Calculated properties

With HSEsol, we obtain for a sheet of InGaS2 (remark: doubtful: it includes the strain energy of another functional's geometry) an energy of mixing from GaS and InS as such sheets of 14.17 meV/atom.